Simulation summary

## ordered CaRhFeAs1.5P0.5 (space group C2)
SevenNet-l3i5 (machine-learned potential) results
Voigt–Reuss–Hill shear modulus: 36.30 GPa
aggregate Young's modulus Y (VRH): 94.84 GPa
highest zone-center phonon frequency of the computed cell: 387.2 cm⁻¹
formation energy referenced to the I-4m2 phases of CaRhFeP2 and CaRhFeAs2: -8.539 meV atom⁻¹
Voigt-Reuss-Hill Poisson ratio ν_VRH: 0.306
polycrystalline P-wave velocity: 4.468 km s⁻¹

## Hf2SnS5Se (space group Cm)
rev-vdW-DF2 results
me*: 0.52 m_e